CuGaSnSe4 in I-4, No. 82, zinc-for-gallium substitution (Zn_Ga), 1 in every 5 substituted; optPBE-vdW; calculated widest band gap in the vicinity of the Fermi level 0.311 eV; calculated occupied-unoccupied gap 0.000 eV; vs lab value: undoped CuGaSnSe4 (tetragonal): band gap 1.42 eV
Ba5Sr4 in I4/mmm, (100) surface, 21.5 Å film; r2SCAN+SOC (remark: doubtful: it includes the strain energy of another functional's geometry); surface energy per unit area 0.3 J m⁻²
Pd2Bi in P-62m, No. 189, (10-10) surface, d_slab = 13.3 Å; HSEsol; work function 4.5 eV
Cr2Rh3 in I4/mmm, No. 139, (101) surface, d_slab = 7.8 Å; DFT-PBEsol (remark: doubtful); work function 4.5 eV
Ti3Al in I4/mmm, No. 139, lead-for-aluminum substitution (Pb_Al), 1 in every 9 substituted; DFT-r2SCAN; DOS within ~0.4 eV of EF 1.001 states/eV per atom
IrAsTe in Pca21, No. 29; MACE-MPA-0+D3(BJ) (machine-learned potential); average volume per atom 20 Å³ per atom
Fe2Al3Si in Fd-3m, Pt substituting for Fe, 1 in 8; optB88-vdW; DOS within ~0.4 eV of EF 0.562 states/eV per atom; total spin moment ms of the cell 0.018 μ_B; maximum spin magnetic moment on a single atom 0.004 μ_B
Sc3Pt2Ag3 in P-62m, No. 189; DFT-HSE06 (remark: doubtful: it includes the strain energy of another functional's geometry); E_f -0.8 eV per atom
Rb2Na4AsP in Pmm2; PET-MAD-S 1.6 (machine-learned potential); average volume per atom 30 Å³ per atom
Cu10Hg4AlGa in Cmmm, No. 65; DFT-PBEsol; DOS within ~0.4 eV of EF 0.244 states/eV per atom
RbGaCr2O8 in C2/m; DFT-PBEsol; calculated widest band gap in the vicinity of the Fermi level 2.351 eV; calculated occupied-unoccupied gap 2.351 eV
Sr2Sn3O8 in C2/m, No. 12, (110) surface, d_slab = 11.1 Å; DFT-HSE06; ionization potential 6.5 eV